DFT results

Q: What does r²SCAN+rVV10 give for Mn adatom on free-standing 1H-WSe2 monolayer with a W monovacancy (adsorption geometry, approach from the underside)?
A: The Bader partial charge of manganese is 0.98 e, the Hirshfeld spin moment of Mn is 2.89 Bohr magnetons, the total spin moment of the cell is 1 Bohr magnetons, the nearest-neighbour Mn–Se distance is 2.43 Å and the nearest-neighbour Mn–W distance is 3.20 Å.

Q: What does r²SCAN+rVV10 give for one Ar atom in AlN (amorphous) (static, min.-energy site, 1 cell, d(center–nearest atom) = 0.78 Å in pristine glass, min. contact d(Ar···Al) = 2.52 Å) (remark: a learned potential made the glass; bonds of the glass change)?
A: The largest harmonic wavenumber of the guest species with the host immobilized is 270 1/cm, the 2nd largest harmonic wavenumber of the guest species with the host immobilized is 180 1/cm and the ω_harm of the guest (3rd highest mode, fixed host) is 140 1/cm.

Task: estimate the GGA-PBEsol result for P segregated at the Σ5 (310)[001] symmetric tilt grain boundary in fcc Cu (1 solute atom per 0.81 nm²) (remark: only its sign in r2SCAN was checked against measurements).
Answer: Rice-Wang change in cleavage work per impurity atom (negative when embrittling), impurity at its minimum-energy site on either cleaved surface -0.75 eV

Task: estimate the transition-state theory on optB88-vdW//r²SCAN+rVV10 result for tricarbonyl(trimethylenemethane)ruthenium adsorbed on a full inhibitor layer of benzoic acid (bound by PhCOOH + NH2* → C7H5O2* + NH3; 4.3 per nm²), less one molecule per cell, on amorphous Si3N4 film surface with NH2 and NH site densities of 4.3 and 4.3 nm⁻², respectively (supercell area 1.16 nm², p_gas = 10 Pa) (remark: not checked against measurements; one patch of a glass that a learned potential made; the slab has a lower form; with estimated vibrations).
Answer: log10 of the equilibrium fractional coverage by the intact molecule at 250 °C, ignoring reactions -7.2

Q: What does ωB97M-V/C-PCM//B3LYP-D4 give for the aqueous cleavage of the Si-O bond of Si(OH)3-OH by OH⁻ (3 additional explicit water molecules, 1 M etchant, associative mechanism) (remark: this method missed its lab check)?
A: The ΔG‡(25 °C, largest rise from reactants or any earlier minimum) is 48.3 kJ mol⁻¹ and the decadic logarithm of the Eyring–Polanyi rate per bond in s⁻¹ at 25 °C with etchant at 1 mol dm⁻³ is 4.3.

Task: estimate the a collision-limit estimate on CCSD(T)//PBE0-D3(BJ) result for the gas-phase reaction Hf(SiMe3)(NMe2)3 → Hf(NMe2)3 + SiMe3 (remark: not checked against measurements).
Answer: upper bound on log10(k∞/s⁻¹) at 200 °C -12.1, upper bound on log10(k∞/s⁻¹) at 300 °C -6.5 and upper bound on log10(k∞/s⁻¹) at 400 °C -2.6

Q: What does rev-vdW-DF2 give for the band of the Hf-O stretch of OH bonded to Hf (mixed with the bend of OH bonded to Hf; the 2nd highest in wavenumber of 3 such; one mode per cell) at the reacting site before the step Hf-O-H* + ZrCl4 → Hf-O-ZrCl3* + HCl (earlier: HfCl4 binds at O-H and loses Cl as HCl, then H2O replaces the grafted group's Cl with OH, releasing HCl (three times)) on OH-terminated α-cristobalite SiO2(101) with 4.9 single Si-OH groups per nm² (lateral cell size 1.6 nm²)?
A: The avg. bond length (stretching bonds) is 1.995 Å.

Task: estimate the RPBE-D3//r²SCAN+rVV10 result for SiHMe3 adsorbed on Si(111), with one H on each top Si atom (coverage 0.87 per nm², intact) (remark: not checked against measurements).
Answer: ΔE_ads (negative means binding) -0.28 eV